Calculated properties

formula & functional & remark & result \\
\hline
Σ51 (1 1 10)[1-10] symmetric tilt grain boundary in bcc Ta & r²SCAN & not checked against measurements & work of separation relative to the crystal's relaxed free surfaces 4.54 J m-2; W$_{sep}$ (perfect crystal, cleaved on the boundary planes) 5.64 J m-2 \\
Σ41 (338)[1-10] symmetric tilt grain boundary in bcc Nb & r²SCAN & not checked against measurements; may depend on the cell's size & work of separation relative to the crystal's relaxed free surfaces 4.17 J m-2 \\